DFT results

| formula | system | theory | remark | result |
|---|---|---|---|---|
| the reaction RhCp(CO)2* + O* → Rh(cyclo[CCHCHCHCH])(CO)2* + OH* on Rh(211) | - | optB88-vdW//rev-vdW-DF2 | this method puts whole depositions too far uphill; a bond is so stretched that an adsorbate may be little more than its pieces | ΔEr (each adsorbed species calculated separately) 0.03 eV |
| Cl-covered Mo(110) at a coverage of 3.6 Cl atoms/nm², starting from the clean surface | lateral cell area of 0.84 nm² | r2SCAN+rVV10 | from a provisional projection | mean ICOHP of the intact Mo–Mo back bonds before modification, for surface Mo bonded to 1 Cl of the added atoms -2.27 eV; average back-bond ICOHP to Mo after surface modification (unbroken bonds, surface Mo with 1 added Cl) -2.16 eV |
| PSG with a 1:8 P:Si atomic ratio (modeled as Si32P4O74) | one NH3 molecule, min.-energy site, 1 cell, d(center–nearest atom) = 2.26 Å in pristine glass, min. contact d(N···Si) = 2.00 Å | r2SCAN+rVV10 | not checked against measurements; the glass is a bond-switching model | insertion energy (from the gas phase, negative when bound) -0.79 eV; zero-point energy correction to the solution energy 0.16 eV |
| NH2CH2CH2NH(ads) → NH2CH2CH2N(ads) + H(ads) on NiAl(110) with mixed Al/Ni termination | - | harmonic transition-state theory on rev-vdW-DF2 | this method missed its lab check on barriers | log10 of the forward rate constant in s⁻¹ at 200 °C 4.7; log10 of the forward rate constant in s⁻¹ at 300 °C 6.2; log10 of the forward rate constant in s⁻¹ at 400 °C 7.3; log₁₀(k_−1/s⁻¹), reverse step, per site with θ = 1 for each reacting adsorbate, T = 300 °C 2.9 |